harmonic transition-state theory on optB88-vdW//rev-vdW-DF2 predicts that the dissociation of adsorbed SiH4 into adsorbed SiH3 and H on I-precovered Mo(110) (6.2 I atoms per nm²) (1.12 nm² cell) (remark: the same calculation in rev-vdW-DF2 missed its lab check on clean surfaces' barriers; an adsorbed state may be short-lived; the saddle is mainly another motion than the bond's breaking) has a log10 of the backward rate constant in s⁻¹ (300 °C, per site at unit coverages) of 2.9.
harmonic transition-state theory on rev-vdW-DF2 gives the reaction Ti(cyclo[CCHCHCHCH])Cl3* → TiCl3* + cyclo[CCHCHCHCH]* on Si/Ti-terminated Ti5Si3(0001) (remark: this method missed its lab check on barriers; the program warned about an electronic state) a log10 of the backward rate constant in s⁻¹ (300 °C, per site at unit coverages) of 4.7.
harmonic transition-state theory on r²SCAN+rVV10//rev-vdW-DF2 predicts that the reaction Si3H8* → SiH3SiH2* + SiH3* on Si-terminated NiSi2(111) precovered with 1.7 PF3 per nm² (1.15 nm² cell) (remark: the same calculation in rev-vdW-DF2 missed its lab check on clean surfaces' barriers; an adsorbed state may be short-lived; only an estimate, as no saddle converged) has a log10 of the backward rate constant in s⁻¹ (300 °C, per site at unit coverages) of -6.4.
harmonic transition-state theory on rev-vdW-DF2 predicts that CH3CH2I* → CH2CH2I* + H* on Rh(111) precovered with 3.0 PF3/nm² (1.01 nm² cell) (remark: this method missed its lab check on clean surfaces' barriers; an adsorbed state may be short-lived; further bonds break past the saddle) has a log10 of the backward rate constant in s⁻¹ (300 °C, per site at unit coverages) of 9.0.